Computed values

BCTa in Cmcm
functional: DFT (r2SCAN)
elastic shear modulus: 225 GPa
elastic modulus: 545 GPa

Al3O3N in R-3m
functional: DFT (r2SCAN)
net magnetic moment μ: 0.00 μB/atom

ottemannite tin sesquisulfide
functional: r2SCAN+rVV10
formation energy from the elements: -0.53 eV atom⁻¹
experiment: formation enthalpy = -263.6 kJ/mol (orthorhombic, 298 K)

Ba2FeS4 in P21/m
functional: r2SCAN+rVV10
ρ_calc: 4.23 g cm⁻³
ΔE vs. competing phases: 25 meV/atom
E_coh per atom: 4.73 eV atom⁻¹
DOS at the Fermi level: 0.29 per eV per atom